Within WC, marcasite-type iron diselenide (remark: without LO-TO splitting) is found to have a highest-frequency Γ mode without LO–TO splitting of 310 1/cm.
Within GGA-PBEsol, PdCo$_{5}$ in #123 ((110) in-plane biaxial strain of +1.5%) is found to have a total magnetic moment per atom of 1.4 μ_B/atom.
Within r²SCAN, Ti$_{4}$WTa$_{5}$ in #123 (at 3 GPa) is found to have an a-axis lattice constant of 3.222 Å, a length of lattice vector c of 16.37 Å, a calculated density of 12.51 g/cc, a mean nearest-neighbour distance of 2.791 Å and an average nearest-neighbor distance at the 8-coordinate Ti site of 2.816 Å.
Within DFT-LDA, GaMo$_{3}$C$_{2}$ in #194 (remark: doubtful: it includes the strain energy of another functional's geometry) is found to have a formation energy from the elements of -0.1 eV per atom.